Calculated properties

crystal  symmetry  theory  result
B₄Ir₄Sc  P4₂/nmc  DFT-r2SCAN  Sc 3d projected DOS at the Fermi level (states/eV per Sc atom) 0.63; Ir 5d projected DOS at the Fermi level (states/eV per Ir atom) 0.54; B 2p projected DOS at the Fermi level (states/eV per B atom) 0.17
FePdRh₂  P4/mmm  DFT-r2SCAN  Fe 3d projected DOS at the Fermi level (states/eV per Fe atom) 0.40; Rh 4d projected DOS at the Fermi level (states/eV per Rh atom) 1.36; Pd 4d projected DOS at the Fermi level (states/eV per Pd atom) 1.17
GaIrSnSr  R3m  DFT-r2SCAN  Sr 4d projected DOS at the Fermi level (states/eV per Sr atom) 0.54; Ir 5d projected DOS at the Fermi level (states/eV per Ir atom) 0.60; Ga 4s projected DOS at the Fermi level (states/eV per Ga atom) 0.064; Ga 4p projected DOS at the Fermi level (states/eV per Ga atom) 0.48; Sn 5s projected DOS at the Fermi level (states/eV per Sn atom) 0.022; Sn 5p projected DOS at the Fermi level (states/eV per Sn atom) 0.62
FeNb₄Si  I422  DFT-r2SCAN  Nb 4d projected DOS at the Fermi level (states/eV per Nb atom) 0.82; Fe 3d projected DOS at the Fermi level (states/eV per Fe atom) 0.55; Si 3p projected DOS at the Fermi level (states/eV per Si atom) 0.12
Chevrel-phase Mo₆S₈Y  -  DFT-r2SCAN  Y 4d projected DOS at the Fermi level (states/eV per Y atom) 0.14; Mo 4d projected DOS at the Fermi level (states/eV per Mo atom) 0.64; S 3p projected DOS at the Fermi level (states/eV per S atom) 0.17
Ag₂La₄N  I4/mmm  DFT-r2SCAN  La 5d projected DOS at the Fermi level (states/eV per La atom) 1.26; La 4f projected DOS at the Fermi level (states/eV per La atom) 0.094; Ag 4d projected DOS at the Fermi level (states/eV per Ag atom) 0.068; N 2p projected DOS at the Fermi level (states/eV per N atom) 0.071
Sc2PdGe  P21/m  DFT-r2SCAN  Sc 3d projected DOS at the Fermi level (states/eV per Sc atom) 0.24; Pd 4d projected DOS at the Fermi level (states/eV per Pd atom) 0.038; Ge 4s projected DOS at the Fermi level (states/eV per Ge atom) 0.005; Ge 4p projected DOS at the Fermi level (states/eV per Ge atom) 0.060
CaMg4Zn2  P42/mnm  DFT-r2SCAN  Ca 3d projected DOS at the Fermi level (states/eV per Ca atom) 0.88; Zn 3d projected DOS at the Fermi level (states/eV per Zn atom) 0.004
Hf4PdCuP2  Pm  DFT-r2SCAN  Hf 5d projected DOS at the Fermi level (states/eV per Hf atom) 0.77; Pd 4d projected DOS at the Fermi level (states/eV per Pd atom) 0.23; Cu 3d projected DOS at the Fermi level (states/eV per Cu atom) 0.15; P 3p projected DOS at the Fermi level (states/eV per P atom) 0.077
In₁₂ScY₃  P4/mmm  DFT-r2SCAN  Y 4d projected DOS at the Fermi level (states/eV per Y atom) 0.57; Sc 3d projected DOS at the Fermi level (states/eV per Sc atom) 0.77; In 5s projected DOS at the Fermi level (states/eV per In atom) 0.13; In 5p projected DOS at the Fermi level (states/eV per In atom) 0.27
Ca₅GaGe₂  I4/mcm  DFT-r2SCAN  Ca 3d projected DOS at the Fermi level (states/eV per Ca atom) 0.27; Ga 4s projected DOS at the Fermi level (states/eV per Ga atom) 0.003; Ga 4p projected DOS at the Fermi level (states/eV per Ga atom) 1.01; Ge 4s projected DOS at the Fermi level (states/eV per Ge atom) 0.002; Ge 4p projected DOS at the Fermi level (states/eV per Ge atom) 0.36
CuGePt₂  Fmmm  DFT-r2SCAN  Pt 5d projected DOS at the Fermi level (states/eV per Pt atom) 0.22; Cu 3d projected DOS at the Fermi level (states/eV per Cu atom) 0.12; Ge 4s projected DOS at the Fermi level (states/eV per Ge atom) 0.056; Ge 4p projected DOS at the Fermi level (states/eV per Ge atom) 0.27
La2B3C2  P2/m  DFT-r2SCAN  La 5d projected DOS at the Fermi level (states/eV per La atom) 0.63; La 4f projected DOS at the Fermi level (states/eV per La atom) 0.085; B 2p projected DOS at the Fermi level (states/eV per B atom) 0.22; C 2p projected DOS at the Fermi level (states/eV per C atom) 0.16
B₂GaRh₂  I4/mmm  DFT-r2SCAN  Rh 4d projected DOS at the Fermi level (states/eV per Rh atom) 0.46; Ga 4s projected DOS at the Fermi level (states/eV per Ga atom) 0.025; Ga 4p projected DOS at the Fermi level (states/eV per Ga atom) 0.28; B 2p projected DOS at the Fermi level (states/eV per B atom) 0.11
BiMgPt₅  P4/mmm  DFT-r2SCAN  Pt 5d projected DOS at the Fermi level (states/eV per Pt atom) 0.46; Bi 6s projected DOS at the Fermi level (states/eV per Bi atom) 0.024; Bi 6p projected DOS at the Fermi level (states/eV per Bi atom) 0.26
VMnB3  Cmcm  DFT-r2SCAN  V 3d projected DOS at the Fermi level (states/eV per V atom) 0.85; Mn 3d projected DOS at the Fermi level (states/eV per Mn atom) 0.60; B 2p projected DOS at the Fermi level (states/eV per B atom) 0.055
Mg₅Pd₆Zr  Immm  DFT-r2SCAN  Zr 4d projected DOS at the Fermi level (states/eV per Zr atom) 1.06; Pd 4d projected DOS at the Fermi level (states/eV per Pd atom) 0.19
CuIn₄Sr  Cmcm  DFT-r2SCAN  Sr 4d projected DOS at the Fermi level (states/eV per Sr atom) 0.31; Cu 3d projected DOS at the Fermi level (states/eV per Cu atom) 0.067; In 5s projected DOS at the Fermi level (states/eV per In atom) 0.082; In 5p projected DOS at the Fermi level (states/eV per In atom) 0.24
Ni₂Pd₂Sb₄Zr₃  Pm  DFT-r2SCAN  Zr 4d projected DOS at the Fermi level (states/eV per Zr atom) 0.53; Ni 3d projected DOS at the Fermi level (states/eV per Ni atom) 0.31; Pd 4d projected DOS at the Fermi level (states/eV per Pd atom) 0.13; Sb 5s projected DOS at the Fermi level (states/eV per Sb atom) 0.012; Sb 5p projected DOS at the Fermi level (states/eV per Sb atom) 0.12
Y3Mg3Ir2Cu  P-62m  DFT-r2SCAN  Y 4d projected DOS at the Fermi level (states/eV per Y atom) 0.90; Ir 5d projected DOS at the Fermi level (states/eV per Ir atom) 0.32; Cu 3d projected DOS at the Fermi level (states/eV per Cu atom) 0.068
Ru₅Sc₂Si₂Zr  P4/mbm  DFT-r2SCAN  Sc 3d projected DOS at the Fermi level (states/eV per Sc atom) 0.50; Zr 4d projected DOS at the Fermi level (states/eV per Zr atom) 0.43; Ru 4d projected DOS at the Fermi level (states/eV per Ru atom) 0.69; Si 3p projected DOS at the Fermi level (states/eV per Si atom) 0.24
Ce₃PbSn₆  Cmmm  DFT-r2SCAN  Ce 5d projected DOS at the Fermi level (states/eV per Ce atom) 0.31; Ce 4f projected DOS at the Fermi level (states/eV per Ce atom) 1.06; Pb 6s projected DOS at the Fermi level (states/eV per Pb atom) 0.032; Pb 6p projected DOS at the Fermi level (states/eV per Pb atom) 0.27; Sn 5s projected DOS at the Fermi level (states/eV per Sn atom) 0.043; Sn 5p projected DOS at the Fermi level (states/eV per Sn atom) 0.27
Sr2AgZn7  P-4m2  DFT-r2SCAN  Sr 4d projected DOS at the Fermi level (states/eV per Sr atom) 0.95; Ag 4d projected DOS at the Fermi level (states/eV per Ag atom) 0.038; Zn 3d projected DOS at the Fermi level (states/eV per Zn atom) 0.007
BaIrNa  R3̄m  DFT-r2SCAN  Ba 5d projected DOS at the Fermi level (states/eV per Ba atom) 0.40; Ir 5d projected DOS at the Fermi level (states/eV per Ir atom) 0.86
CoInMg₄  Immm  DFT-r2SCAN  Co 3d projected DOS at the Fermi level (states/eV per Co atom) 0.32; In 5s projected DOS at the Fermi level (states/eV per In atom) 0.025; In 5p projected DOS at the Fermi level (states/eV per In atom) 0.55
MnPdTe₆  R3̄  r²SCAN+rVV10  Mn 3d projected DOS at the Fermi level (states/eV per Mn atom) 0.51; Pd 4d projected DOS at the Fermi level (states/eV per Pd atom) 0.24; Te 5s projected DOS at the Fermi level (states/eV per Te atom) 0.021; Te 5p projected DOS at the Fermi level (states/eV per Te atom) 0.44
SrAgSn2  Cmcm  DFT-r2SCAN  Sr 4d projected DOS at the Fermi level (states/eV per Sr atom) 0.46; Ag 4d projected DOS at the Fermi level (states/eV per Ag atom) 0.067; Sn 5s projected DOS at the Fermi level (states/eV per Sn atom) 0.052; Sn 5p projected DOS at the Fermi level (states/eV per Sn atom) 0.42
CoGe₂In₃La₃  P6̄2m  DFT-r2SCAN  Ge 4p projected DOS at the Fermi level (states/eV per Ge atom) 0.086
Co4NiIr4  I4/mmm  DFT-r2SCAN  Co 3d projected DOS at the Fermi level (states/eV per Co atom) 1.09; Ni 3d projected DOS at the Fermi level (states/eV per Ni atom) 0.70; Ir 5d projected DOS at the Fermi level (states/eV per Ir atom) 0.83
CaCoPN  P4/nmm  DFT-r2SCAN  Ca 3d projected DOS at the Fermi level (states/eV per Ca atom) 0.098; Co 3d projected DOS at the Fermi level (states/eV per Co atom) 0.44; P 3p projected DOS at the Fermi level (states/eV per P atom) 0.16; N 2p projected DOS at the Fermi level (states/eV per N atom) 0.15
CCdCoY₂  P4/mmm  DFT-r2SCAN  Y 4d projected DOS at the Fermi level (states/eV per Y atom) 0.59; Co 3d projected DOS at the Fermi level (states/eV per Co atom) 0.49; Cd 4d projected DOS at the Fermi level (states/eV per Cd atom) 0.013; C 2p projected DOS at the Fermi level (states/eV per C atom) 0.17
GePd₈  I4/mmm  DFT-r2SCAN  Pd 4d projected DOS at the Fermi level (states/eV per Pd atom) 1.18; Ge 4s projected DOS at the Fermi level (states/eV per Ge atom) 0.21; Ge 4p projected DOS at the Fermi level (states/eV per Ge atom) 0.20